Task: estimate the HSE06 result for Mo2Te3S (Cm) (remark: doubtful: it includes the strain energy of another functional's geometry).
Answer: alloy formation enthalpy from the R3m parent compounds MoS2 and MoTe2 13.41 meV per atom

Q: What does HSE06 give for Mo4Te5S3 (Cm) (remark: doubtful: it includes the strain energy of another functional's geometry)?
A: The alloy formation enthalpy from the R3m parent compounds MoS2 and MoTe2 is 18.44 meV per atom.